Calculated properties

## Sr2CaNP [Imma], on the lattice of Sr2CaNAs
HSE06 results
hole mass (harmonic mean over directions): 0.359 m_e

## C6H5BrN2 [P-1, No. 2]
LDA results
remark: doubtful
hole mass (harmonic mean over directions): 2.882 m_e

## LGSe [P-4m2, No. 115]
TASK results
remark: doubtful
hole mass (harmonic mean over directions): 0.812 m_e

## ScSiTe3 [P-31m, No. 162]
r2SCAN+D3(BJ) results
hole mass (harmonic mean over directions): 0.302 m_e
shear modulus (Hill average): 17.20 GPa
Young's modulus (Hill average): 42.20 GPa
elastic constant C11: 80.55 GPa
elastic constant C12: 18.18 GPa

## WMoZr6N12 [Cm, No. 8], uniaxial strain ∥ [010]: +1.5%, transverse dimensions constant
r²SCAN results
remark: doubtful
hole mass (harmonic mean over directions): 1.556 m_e

## Cd3Zn2SeTe4 [Cm, No. 8]
r²SCAN results
hole mass (harmonic mean over directions): 0.229 m_e

## hexagonal lanthana
GGA-PBEsol results
remark: doubtful
hole mass (harmonic mean over directions): 1.558 m_e

## CdHgZn2S4 [Pm]
LMBJ results
remark: doubtful
hole mass (harmonic mean over directions): 0.621 m_e

## cadmium diphosphide [Pna21, No. 33], at p = 2 GPa
r²SCAN results
hole mass (harmonic mean over directions): 0.550 m_e

## Sc2PSbO8 [Cmmm, No. 65]
r²SCAN results
hole mass (harmonic mean over directions): 2.031 m_e
shear modulus (Hill average): 114.7 GPa
Young's modulus (Hill average): 291.7 GPa
Poisson's ratio (Hill average): 0.272
longitudinal speed of sound in a polycrystal: 8.725 km/s

## Sr3CaO12 [C2], +5.4% shear strain between [010] and [001]
GGA-PBEsol results
hole mass (harmonic mean over directions): 2.241 m_e
energy relative to the unstrained cell: 2.212 meV/atom
shear stress: 0.985 GPa

## zinc-blende BeSe [F-43m]
GGA-PBEsol results
hole mass (harmonic mean over directions): 0.350 m_e